Compound  Symmetry  Case  Theory  Remark  Result  measured
CsFe2SiAs  I4mm, No. 107  spins ferromagnetic  SCAN  -  density of states within about 0.4 eV of the Fermi level 0.478 states/eV per atom; spin polarisation near the Fermi level -45.13 %; largest spin moment on one atom 1.741 μB  -
VNb2TaO8  P2/m, No. 10  -1.5% biaxial strain in the (100) plane  DFT-LDA  -  density of states within about 0.4 eV of the Fermi level 0.487 states/eV per atom; spin polarisation near the Fermi level 28.04 %; largest spin moment on one atom 1.596 μB  -
CoNi4Si10  I4/m, No. 87  +1.5% shear strain between [001] and [100]  rSCAN  -  density of states within about 0.4 eV of the Fermi level 0.201 states/eV per atom  -
NbW3S8  Imm2, No. 44  -1% biaxial strain in the (010) plane  DFT-LDA  -  density of states within about 0.4 eV of the Fermi level 0.272 states/eV per atom  -
NbW2IrO8  Cmmm, No. 65  -  DFT-LDA  doubtful  density of states within about 0.4 eV of the Fermi level 0.477 states/eV per atom  -
HfPtPd2Ge2  P2/m, No. 10  +1.2% shear strain between [100] and [010]  rev-vdW-DF2  -  density of states within about 0.4 eV of the Fermi level 0.558 states/eV per atom  -
TaW2Co8Ni  Pmm2, No. 25  -  DFT (PBEsol)  -  density of states within about 0.4 eV of the Fermi level 0.834 states/eV per atom; largest spin moment on one atom 0.000 μB  -
cubic iron(II,III) oxide  -  +1.6% biaxial strain in the (001) plane  DFT (PBEsol)  -  density of states within about 0.4 eV of the Fermi level 0.457 states/eV per atom; largest spin moment on one atom 3.356 μB; energy relative to the unstrained cell 3.475 meV/atom; mean in-plane stress, positive in tension 3.329 GPa  unstrained Fe3O4 (Fd-3m): ordered moment = 3.6 μB (single crystal, for Fe, 298 K, B (octahedral) site, possibly 1.2% Ti, room temperature uncertain)
Zr2TaCo2Si3  Cmc21, No. 36  +1.6% biaxial strain in the (001) plane  PW91  -  density of states within about 0.4 eV of the Fermi level 0.654 states/eV per atom  -
Co4NiSi10  Immm, No. 71  -1.6% biaxial strain in the (001) plane  DFT (PBEsol)  -  density of states within about 0.4 eV of the Fermi level 0.288 states/eV per atom; energy relative to the unstrained cell 6.937 meV/atom; mean in-plane stress, positive in tension -5.752 GPa  -
Zr6AlSiC4  P-6m2  -  DFT (PBEsol)  -  density of states within about 0.4 eV of the Fermi level 0.296 states/eV per atom  -
Co3Sn2S2  R-3m  no spin  DFT (PBE)  -  density of states within about 0.4 eV of the Fermi level 0.573 states/eV per atom  -
ScFe3Mn3Sn6  P6mm, No. 183  -0.75% biaxial strain in the (0001) plane  DFT (PBE)  doubtful: the average over energy may be far from the value at the Fermi level itself, and can even change the other way  density of states within about 0.4 eV of the Fermi level 0.690 states/eV per atom  -
TaNbC2  P-6  -  DFT (PBEsol)  -  density of states within about 0.4 eV of the Fermi level 0.564 states/eV per atom  -
HfW2TiO8  P2/m, No. 10  -  DFT (PBE)  -  density of states within about 0.4 eV of the Fermi level 0.537 states/eV per atom  -
Sn3Pb3C4Ge2  P3m1, No. 156  at 1.5 GPa  DFT (r2SCAN)  -  density of states within about 0.4 eV of the Fermi level 0.183 states/eV per atom  -